First-principles data

* trigonal AgAuNiIn (P3m1): HSE06 bulk modulus 102 GPa
* rhombohedral Cs3In3P2 (R-3m): r2SCAN calculated band gap 0.00 eV
* ZnAl2O4 spinel (Fd-3m), +3% shear strain between [001] and [110]: LDA electron effective mass 0.35 electron masses
* monoclinic C18Cl12 (C2/c): HSE06+D3 calculated smallest direct gap 2.852 eV